DFT results

When LiTaAs2O6 (C2, #5) is calculated with r2SCAN, the energy above the convex hull is 75 meV/atom, the cohesive energy (E_coh) is 5.26 eV/atom, the calculated density is 5.23 g/cm^3 and the DFT+SOC formation energy is -2.028 eV/atom.